formula & case & theory & remark & result \\
\hline
gaseous CH2OH & name: hydroxymethyl radical & ωB97X-D3(BJ) & - & zero-point energy 1.022 eV; lowest harmonic wavenumber 436 cm-1; highest harmonic wavenumber 3874 cm-1 \\
gaseous Rh(C5Me5)(C2H4)⁻ & doublet, anion of: (ethylene)(pentamethylcyclopentadienyl)rhodium & ωB97X-D3(BJ) & - & zero-point energy 7.438 eV \\
gaseous SeOF4⁻ & doublet, anion of: tetrafluorooxoselenium & ωB97X-D3(BJ) & - & zero-point energy 0.303 eV; lowest harmonic wavenumber 146 cm-1; highest harmonic wavenumber 1029 cm-1 \\
gaseous GaCl(OiPr)⁻ & singlet, anion of: chloro(isopropoxo)gallium & ωB97X-D3(BJ) & - & zero-point energy 2.676 eV \\
gaseous ZrCl(OEt)⁺ & doublet, cation of: chloro(ethoxo)zirconium & ωB97X-D3(BJ) & - & zero-point energy 1.961 eV \\
gaseous WCl4 & name: tungsten tetrachloride & ωB97X-D3(BJ) & - & zero-point energy 0.131 eV; lowest harmonic wavenumber 82 cm-1; highest harmonic wavenumber 423 cm-1 \\
gaseous Si(SiCl3)Cl⁺ & doublet, cation of: chloro(trichlorosilyl)silicon & ωB97X-D3(BJ) & - & zero-point energy 0.226 eV; lowest harmonic wavenumber 6 cm-1; highest harmonic wavenumber 692 cm-1 \\
gaseous WCl2(OH)⁺ & triplet, cation of: dichloro(hydroxo)tungsten & ωB97X-D3(BJ) & a ground state's spin is unsure & zero-point energy 0.413 eV; lowest harmonic wavenumber 57 cm-1; highest harmonic wavenumber 3817 cm-1 \\
gaseous BHI⁺ & singlet, cation of: hydridoiodoboron & ωB97X-D3(BJ) & - & zero-point energy 0.313 eV \\
gaseous InF3(PMe3)⁺ & doublet, in loosely held pieces, cation of: trifluoro(trimethylphosphine)indium & ωB97X-D3(BJ) & - & zero-point energy 3.254 eV \\
gaseous Mo(cod)⁻ & doublet, anion of: (1,5-cyclooctadiene)molybdenum & ωB97X-D3(BJ) & a ground state's spin is unsure & zero-point energy 4.873 eV \\
gaseous c-C3F6O⁻ & doublet, rearranged, anion of: hexafluoropropylene oxide & ωB97X-D3(BJ) & - & zero-point energy 0.958 eV \\
gaseous [(InBr3)2]⁻ & doublet, anion of: indium tribromide dimer & ωB97X-D3(BJ) & - & zero-point energy 0.130 eV; lowest harmonic wavenumber 3 cm-1; highest harmonic wavenumber 272 cm-1 \\
gaseous TaH5⁺ & doublet, rearranged, cation of: tantalum pentahydride & ωB97X-D3(BJ) & - & zero-point energy 0.960 eV; lowest harmonic wavenumber 407 cm-1; highest harmonic wavenumber 3528 cm-1 \\
gaseous InHMeCl⁺ & doublet, cation of: chlorohydrido(methyl)indium & ωB97X-D3(BJ) & - & zero-point energy 1.112 eV; lowest harmonic wavenumber 15 cm-1; highest harmonic wavenumber 3265 cm-1 \\
gaseous WCl2(NH2) & name: amidodichlorotungsten & ωB97X-D3(BJ) & - & zero-point energy 0.757 eV; lowest harmonic wavenumber 95 cm-1; highest harmonic wavenumber 3635 cm-1 \\